Simulation summary

- antiperovskite Ba3SnO [Pm-3m], N at the O position, substituted fraction x = 1/8: PBEsol calculated energy separation between the highest filled and lowest empty states 0.000 eV
- hexagonal InGaO3 [P63/mmc], Pd at the In position, substituted fraction x = 1/8: HSE06 calculated energy separation between the highest filled and lowest empty states 1.986 eV, total magnetization of the cell 1 μB, largest atomic spin magnetic moment 0.630 μB
- Ga3AlN3P [Pm]: OFR2 calculated energy separation between the highest filled and lowest empty states 0.022 eV
- Sn4GeS4Se6 [P3m1]: LDA calculated energy separation between the highest filled and lowest empty states 0.037 eV
- ZrNbO4F [P2221], N at the O position (next to 1 Nb), substituted fraction x = 1/16: HSE06 calculated energy separation between the highest filled and lowest empty states 2.201 eV, total magnetization of the cell 1 μB, largest atomic spin magnetic moment 0.664 μB
- In5AlSb6 [P3m1], neutral Sb-site vacancy (site 2 of 6), supercell size: 36 atoms: r2SCAN calculated energy separation between the highest filled and lowest empty states 0.000 eV
- SnPt3S4Se4 [P-3m1]: GFN1-xTB (tight binding) (remark: doubtful: it relaxed to a cell whose proportions differ from the given one's by over 8%) calculated energy separation between the highest filled and lowest empty states 0.000 eV
- In3Al3PSb5 [P3m1], neutral In-on-Al antisite (site 3 of 3), supercell size: 36 atoms: HSEsol calculated energy separation between the highest filled and lowest empty states 0.192 eV
- AuCuIn2Te4 [I-42m]: revTPSS calculated energy separation between the highest filled and lowest empty states 0.000 eV
- In2Ga4PAs5 [P3m1], Pb at the In position (next to 1 As and 3 P), 25% Pb substitution: optB86b-vdW calculated energy separation between the highest filled and lowest empty states 0.000 eV
- Sn4Ge4SeTe7 [P1], neutral Sn-on-Te antisite (site 6 of 7), supercell size: 32 atoms: LDA calculated energy separation between the highest filled and lowest empty states 0.000 eV
- Mo2VSe2Te4 [P3m1]: PBE0 calculated energy separation between the highest filled and lowest empty states 0.000 eV, largest atomic spin magnetic moment 1.267 μB